{"compound": "tetragonal WMoO₆", "space_group": "P4mm, tetragonal", "method": "DFT-PBEsol", "remark": "doubtful: the gap is so narrow that the bands may be crossed or inverted", "calculated lowest direct bandgap [eV]": 0.132}
{"compound": "trigonal W₂Se₃Te", "space_group": "P3m1, trigonal", "method": "rev-vdW-DF2", "harmonic mean of the directional hole effective masses [m₀]": 1.046}
{"compound": "BaTiO2S", "space_group": "Pm", "system": "-0.8% uniaxial strain along [010]", "method": "DFT-PBEsol", "calculated energy band gap [eV]": 1.66}
{"compound": "In4SbAs2P", "space_group": "P-42m", "method": "PET-OMAD-S+D3(BJ) (machine-learned potential)", "bulk modulus [GPa]": 57}